Calculated properties

compound; case; functional; remark; ¹⁷O quadrupole coupling constant (C_Q) [MHz]
amorphous InGaZnO4 with a low mass density of 4.75 g cm⁻³; O atom (bonded to 2 In and 2 Zn at 1.98 to 2.20 Å), defect-free, quenched sample 2; LAK on r2SCAN geometries; "such values missed their lab check; a learned potential made the glass"; -2.34